Simulation summary

We ran SCAN on NaSr2CBr (P4mm) (remark: doubtful: it includes the strain energy of another functional's geometry) and found that its E_form is -0.32 eV/atom. We ran vdW-DF-cx on orthorhombic NbS₂F (Amm2) and found that its E_form is -1.41 eV/atom.